Simulation summary

[PBEsol on HSE06 geometries] HfO2 [Pca21], Sc on Hf's site next to Ta on Hf's site, charge +1, spin 1/2, about C1 symmetry, nucleus: Hf with 7 O at 2.03 to 2.26 Å, 2.24 Å from the atom with the most spin (remark: the electron may be partly the host's own; the isotropic part lacks core polarization): ¹⁷⁷Hf isotropic hyperfine parameter a_iso = -10.9 MHz, dipolar ¹⁷⁷Hf hyperfine coupling constant T (A∥ = a_iso + 2T) = -0.03 MHz